Calculated properties

At the r2SCAN level, AgAl3Ge2La3 (space group P-62m, No. 189) shows a quadrupole coupling size (Ge) of 67.0 MHz and a highest NQR line (Ge) of 11.2 MHz. At the r2SCAN level, CaLaRh4Sn2 (space group P-6m2, No. 187) shows a quadrupole coupling size (La) of 61.2 MHz, a highest NQR line (La) of 13.1 MHz, a field gradient Vzz (Sn) of 16.1 ×10²¹ V/m² and a field gradient's asymmetry (Sn) of 0.00. According to r2SCAN, LaInAl (space group P-6m2) has a quadrupole coupling size (In) of 37.7 MHz, a highest NQR line (In) of 6.28 MHz, a field gradient Vzz (Al) of 0.21 ×10²¹ V/m², a field gradient's asymmetry (Al) of 0.00, a quadrupole coupling size (Al) of 0.730 MHz and a highest NQR line (Al) of 0.219 MHz. According to r2SCAN, ClEuMoO4 (space group P-1, No. 2) has a quadrupole coupling size (Cl) of 10.7 MHz and a highest NQR line (Cl) of 5.36 MHz. According to r2SCAN, Ba2CuPd2 (space group C2/c, No. 15) has a quadrupole coupling size (Pd) of 211 MHz, a highest NQR line (Pd) of 57.9 MHz, a field gradient Vzz (Cu) of -5.46 ×10²¹ V/m², a field gradient's asymmetry (Cu) of 0.02, a quadrupole coupling size (Cu) of 29.1 MHz and a highest NQR line (Cu) of 14.5 MHz. At the r2SCAN+U level, SrCo2(PO4)2·2H2O (space group C2/m, No. 12) shows a quadrupole coupling size (Co) of 105 MHz, a highest NQR line (Co) of 20.9 MHz, a field gradient Vzz (P) of 1.43 ×10²¹ V/m² and a field gradient's asymmetry (P) of 0.72. At the r2SCAN+U level, CaCrMg14O16 (space group Pmmm, No. 47) shows a quadrupole coupling size (Cr) of 19.6 MHz and a highest NQR line (Cr) of 10.8 MHz. According to r2SCAN+rVV10, Ni2SSe2Ta (space group P2_1/m, No. 11) has a quadrupole coupling size (S) of 12.5 MHz and a highest NQR line (S) of 6.54 MHz. According to r2SCAN, AlBaMg2Pt (space group P4/mmm, No. 123) has a quadrupole coupling size (Mg) of 21.9 MHz, a highest NQR line (Mg) of 6.53 MHz, a field gradient Vzz (Al) of -6.87 ×10²¹ V/m², a field gradient's asymmetry (Al) of 0.00, a quadrupole coupling size (Al) of 24.4 MHz and a highest NQR line (Al) of 7.31 MHz.